{"formula": "ZrTl", "sg": "P4/mmm, #123", "xc": "DFT-r2SCAN", "average Bader volume of Zr [Å3]": 18.1, "average Bader volume of Tl [Å3]": 26.9}
{"formula": "Cu6AlSi", "sg": "Pmm2", "xc": "DFT-r2SCAN", "average Bader volume of Cu [Å3]": 12.4, "average Bader volume of Al [Å3]": 7.0, "average Bader volume of Si [Å3]": 13.3}
{"formula": "NaSnS2", "sg": "R-3m", "xc": "DFT-r2SCAN", "average Bader volume of Na [Å3]": 9.3, "average Bader volume of Sn [Å3]": 17.9, "average Bader volume of S [Å3]": 30.4}
{"formula": "CaAg5Zn2", "sg": "Immm", "xc": "DFT-r2SCAN", "average Bader volume of Ca [Å3]": 15.2, "average Bader volume of Ag [Å3]": 21.1, "average Bader volume of Zn [Å3]": 16.6}
{"formula": "BaNbS4", "sg": "C2/c, #15", "xc": "r²SCAN+rVV10", "average Bader volume of Ba [Å3]": 26.6, "average Bader volume of Nb [Å3]": 12.9, "average Bader volume of S [Å3]": 27.9}
{"formula": "ZrVRh6", "sg": "P4/mmm, #123", "xc": "DFT-r2SCAN", "average Bader volume of Zr [Å3]": 11.7, "average Bader volume of V [Å3]": 9.1, "average Bader volume of Rh [Å3]": 15.6}
{"formula": "MgAu7", "sg": "Fm-3m, #225", "xc": "DFT-r2SCAN", "average Bader volume of Mg [Å3]": 5.8, "average Bader volume of Au [Å3]": 19.1}
{"formula": "Y16Ru5In14", "sg": "P2/m, #10", "xc": "DFT-r2SCAN", "average Bader volume of Y [Å3]": 17.4, "average Bader volume of Ru [Å3]": 27.1, "average Bader volume of In [Å3]": 32.1}
{"formula": "Ca2CoRh2", "sg": "Immm, #71", "xc": "DFT-r2SCAN", "average Bader volume of Ca [Å3]": 13.9, "average Bader volume of Co [Å3]": 18.6, "average Bader volume of Rh [Å3]": 26.1}
{"formula": "cubic K2PtBr6", "sg": "Fm-3m", "xc": "r²SCAN+rVV10", "average Bader volume of K [Å3]": 22.4, "average Bader volume of Pt [Å3]": 15.9, "average Bader volume of Br [Å3]": 34.5}
{"formula": "Cs3NdPm2S6", "sg": "C2/m, #12", "xc": "r²SCAN+rVV10", "average Bader volume of Cs [Å3]": 36.3, "average Bader volume of Nd [Å3]": 19.4, "average Bader volume of Pm [Å3]": 18.8, "average Bader volume of S [Å3]": 33.5}
{"formula": "Zr6CO", "sg": "P-31c", "xc": "DFT-r2SCAN", "average Bader volume of Zr [Å3]": 20.6, "average Bader volume of C [Å3]": 14.7, "average Bader volume of O [Å3]": 10.7}
{"formula": "olivine-type Ca2SnS4", "xc": "r²SCAN+rVV10", "average Bader volume of Ca [Å3]": 13.6, "average Bader volume of Sn [Å3]": 18.7, "average Bader volume of S [Å3]": 34.7}
{"formula": "CaMg2Ga6", "sg": "P6/mmm", "xc": "DFT-r2SCAN", "average Bader volume of Ca [Å3]": 13.6, "average Bader volume of Mg [Å3]": 7.5, "average Bader volume of Ga [Å3]": 24.8}
{"formula": "Ca2Pt6AsP", "sg": "Pmmn, #59", "xc": "DFT-r2SCAN", "average Bader volume of Ca [Å3]": 13.3, "average Bader volume of Pt [Å3]": 22.3, "average Bader volume of As [Å3]": 16.9, "average Bader volume of P [Å3]": 13.1}
{"formula": "CaMg9Zn2", "sg": "I41/amd, #141", "xc": "DFT-r2SCAN", "average Bader volume of Ca [Å3]": 18.4, "average Bader volume of Mg [Å3]": 13.9, "average Bader volume of Zn [Å3]": 55.9}